Simulation summary

Task: estimate the PBE+D3(BJ) result for an ultrathin sheet of gold(I) sulfate (space group #70) (1 layer).
Answer: ionization energy 5.85 eV

Q: What does DFT (LDA) give for wurtzite aluminum antimonide(11-20) (13.0 Å film)?
A: The ionization energy is 5.13 eV.
In the lab, AlSb (F-43m) shows an ionisation energy of 5.2 eV.

Task: estimate the DFT (PBEsol) result for the (010) surface of brookite TiO2 (space group Pbca) (4.6 Å film).
Answer: ionization energy 8.10 eV
Measurements on TiO2 (phase not stated) find an ionisation energy of 7.3 eV.

Task: estimate the DFT (PBE) result for HfSnS4(1 1 0) (space group #74) (7.8 Å film).
Answer: ionization energy 6.21 eV